1. ZnAlPS, (112̄0)-oriented film, ~13 Å thick, indexed on the ordered crystal's axes: DFT (PBEsol) electron affinity 4.1 eV
2. (100)-oriented tetragonal Ag₂AlBO₄ surface in #82, 7.2 Å thick film: optPBE-vdW electron affinity 4.6 eV
3. CaSn2Te3 in P-3m1, (10-10) surface, 7.7 Å film: DFT (PBEsol) electron affinity 4.3 eV
4. (100)-oriented tetragonal Tl₂HgSiSe₄ surface in #121, 11.9 Å thick film: r2SCAN meta-GGA electron affinity 4.2 eV
5. (110)-oriented cubic cesium ruthenium chloride Cs₂RuCl₆ surface in #225, 3.6 Å thick film: r2SCAN+D3(BJ) electron affinity 5.3 eV
6. (001)-oriented orthorhombic calcium cadmium oxide Ca₂CdO₃ surface in #71, 20.0 Å thick film: HSE06 hybrid DFT electron affinity 1.5 eV
7. (112̄0)-oriented trigonal Cd₂ZnS₂Te surface in #156, 4.1 Å thick film: r2SCAN+D3(BJ) electron affinity 3.4 eV
8. SrBiSe2F in P4/nmm, sheet, 1 layer: rVV10 electron affinity 4.6 eV
9. (112̄0)-oriented trigonal strontium copper selenide SrCu₂Se₂ surface in #164, 8.2 Å thick film: rev-vdW-DF2 electron affinity 3.2 eV
10. (100)-oriented orthorhombic cadmium mercury zinc telluride CdHg₃ZnTe₅ surface in #44, 6.8 Å thick film: DFT (PBEsol) electron affinity 4.1 eV
11. (010)-oriented monoclinic Ca₂AlGeAs surface in #11, 4.2 Å thick film: r2SCAN meta-GGA electron affinity 2.9 eV
12. (100)-oriented orthorhombic Ba-Zn-Bi compound Ba₂ZnBi₂ surface in #36, 4.9 Å thick film: DFT (PBEsol) electron affinity 1.9 eV
13. WMoSSe3, neutral Se vacancy (site 1 of 3) in a sheet, 36-atom cell: optB88-vdW (remark: doubtful) electron affinity 4.7 eV
14. (101̄1)-oriented rhombohedral Sr-Bi compound Sr₃Bi₂ surface in #167, 10.4 Å thick film: HSE06 hybrid DFT electron affinity 2.7 eV
15. (100)-oriented tetragonal silver copper aluminum selenide AgCuAl₂Se₄ surface in #121, 11.2 Å thick film: DFT (PBEsol) electron affinity 5.1 eV
16. (112̄0)-oriented trigonal strontium bismuth oxide SrBi₂O₆ surface in #162, 8.4 Å thick film: optB88-vdW electron affinity 6.5 eV
17. (101̄0)-oriented trigonal rubidium sodium rhodium chloride Rb₂NaRhCl₆ surface in #164, 12.0 Å thick film: DFT-LDA electron affinity 3.6 eV
18. Mg2TaN3, (100) film, about 10 Å thick ({11-20} on the underlying hexagonal axes): TM electron affinity 2.1 eV
19. Ga4AlN2As3 in R3m, (11-20) surface, 7.3 Å film: DFT-LDA electron affinity 4.2 eV
20. (100)-oriented tetragonal Na₂AgPO₄ surface in #121, 12.1 Å thick film: BLYP electron affinity 3.7 eV
21. Cu2SiTe3 in Fdd2, (010) surface, 12.5 Å film: SCAN+rVV10 electron affinity 4.9 eV
22. HCdOF, (010)-oriented film, approximately 11 Å thick, indexed in the ordered unit cell, with Cl on the outermost F sites: N12-SX electron affinity 4.5 eV
23. monoclinic ordered SnS₀.₄Se₁.₆ in #12, two-dimensional crystal, 2-layer slab: HSE06+D3 electron affinity 5.0 eV
24. hexagonal LaHBr₂ in #194, two-dimensional crystal, 1-layer slab: HSEsol electron affinity 2.8 eV